DFT results

We ran r2SCAN ΔSCF on r2SCAN+rVV10 geometries on a surface Al atom (bonded to 5 O, and to N of the adsorbate; 1.9 Å below the adsorbate-free surface's top heavy atom) beside intact adsorbed imidazole on a-Al2O3 (7.2 OH/nm²) (coverage 0.90 per nm²) (remark: one small patch, and a learned potential made the glass; the surface is metastable, as it has a lower form) and found that its core-level Al 2p3/2 binding-energy shift (relative to the substrate's own line) is 0.46 eV, its initial-state part of the Al 2p3/2 shift (relative to the substrate's own line) is 0.39 eV and its final-state (screening) part of the Al 2p3/2 shift (relative to the substrate's own line) is 0.07 eV. When a surface Al atom (bonded to 6 Ni and 4 Al, and to C of the adsorbate; 0.1 Å below the adsorbate-free surface's top heavy atom; one of 2 alike) beside intact adsorbed C2H2 on clean NiAl(110) surface (coverage 1.08 per nm²) is calculated with RPBE ΔSCF on r2SCAN+rVV10 geometries (remark: its lab check passed, but had no case like this), the core-level Al 2p3/2 binding-energy shift (relative to the substrate's own line) is -0.08 eV. When a surface Al atom (bonded to 6 Ru and 3 Al, and to Cl of the adsorbate; level with the adsorbate-free surface's top heavy atom; one of 2 alike) beside reacted WCl5 (split into Cl3W (on Al and Ru) and 2 × Cl (on Al and Ru)) on bare RuAl(110) (coverage 1.00 per nm²) is calculated with RPBE ΔSCF on r2SCAN+rVV10 geometries (remark: its lab check passed, but had no case like this; other products may be lower), the core-level Al 2p3/2 binding-energy shift (relative to the substrate's own line) is 0.61 eV. When a surface Al atom (bonded to 3 N, and to O of the adsorbate; 0.1 Å below the adsorbate-free surface's top heavy atom) beside intact adsorbed iPrOH on clean AlN(10-10) surface (coverage 1.08 per nm²) is calculated with r2SCAN ΔSCF on r2SCAN+rVV10 geometries (remark: its lab check passed, but had no case like this; at best metastable, as a reacted form is lower), the core-level Al 2p3/2 binding-energy shift (relative to the substrate's own line) is 0.58 eV, the initial-state part of the Al 2p3/2 shift (relative to the substrate's own line) is 0.35 eV and the final-state (screening) part of the Al 2p3/2 shift (relative to the substrate's own line) is 0.23 eV. When an Al atom (in C4H10AlO; bonded to O and C, and to Cl of the surface) of reacted AlMe2(OiPr) (split into C4H10AlClO (with Cl from the slab, with no bond to the surface) and CH3 (on Si)) on Cl–Si(100)(2×1) with one Si–Cl bond per dimer atom (coverage 0.85 per nm²) is calculated with r2SCAN ΔSCF on r2SCAN+rVV10 geometries (remark: not checked against measurements; other products may be lower), the core-level Al 2p3/2 binding-energy shift (relative to Al bonded to O and 2 C in gaseous AlMe2(OiPr)) is 0.14 eV, the initial-state part of the Al 2p3/2 shift (relative to Al bonded to O and 2 C in gaseous AlMe2(OiPr)) is 1.26 eV and the final-state (screening) part of the Al 2p3/2 shift (relative to Al bonded to O and 2 C in gaseous AlMe2(OiPr)) is -1.12 eV. When an Al atom (in C2H6Al; bonded to 2 C, and to Ge and Si of the surface) of reacted AlMe3 (split into C2H6Al (on Ge and Si) and CH3 (on Si)) on bare Si0.5Ge0.5(100), with buckled dimers (p(2×2)) (coverage 0.82 per nm²) is calculated with PBEsol ΔSCF on r2SCAN+rVV10 geometries (remark: not checked against measurements; one random arrangement of the alloy; other products may be lower), the core-level Al 2p3/2 binding-energy shift (relative to Al bonded to 3 C in gaseous AlMe3) is -0.49 eV. When an Al atom (bonded to 2 C and Cl, and to O of the surface) of intact adsorbed AlMe2Cl on amorphous SiO2 with 4.1 Si-CH3 per nm² (coverage 0.69 per nm²) is calculated with PBEsol ΔSCF on r2SCAN+rVV10 geometries (remark: not checked against measurements; one small patch, and a learned potential made the glass), the core-level Al 2p3/2 binding-energy shift (relative to Al bonded to 2 C and Cl in gaseous AlMe2Cl) is -2.27 eV. When an Al atom (bonded to 3 C, and to N of the surface) of intact adsorbed AlEt3 on β-Si3N4(0001) with 6.0 NH2 and 6.0 NH per nm² (coverage 0.67 per nm²) is calculated with r2SCAN ΔSCF on r2SCAN+rVV10 geometries (remark: not checked against measurements), the core-level Al 2p3/2 binding-energy shift (relative to Al bonded to 3 C in gaseous AlEt3) is -3.13 eV, the initial-state part of the Al 2p3/2 shift (relative to Al bonded to 3 C in gaseous AlEt3) is -1.99 eV and the final-state (screening) part of the Al 2p3/2 shift (relative to Al bonded to 3 C in gaseous AlEt3) is -1.14 eV. When an Al atom (bonded to O and 2 C, and to 2 Mo of the surface) of intact adsorbed AlMe2(OiPr) on bare Mo(110) (coverage 0.89 per nm²) is calculated with r2SCAN ΔSCF on r2SCAN+rVV10 geometries (remark: not checked against measurements; at best metastable, as a reacted form is lower), the core-level Al 2p3/2 binding-energy shift (relative to Al bonded to O and 2 C in gaseous AlMe2(OiPr), after adding the adsorbate-free surface's work function) is -2.07 eV, the initial-state part of the Al 2p3/2 shift (relative to Al bonded to O and 2 C in gaseous AlMe2(OiPr), after adding the adsorbate-free surface's work function) is 0.91 eV and the final-state (screening) part of the Al 2p3/2 shift (relative to Al bonded to O and 2 C in gaseous AlMe2(OiPr), after adding the adsorbate-free surface's work function) is -2.98 eV.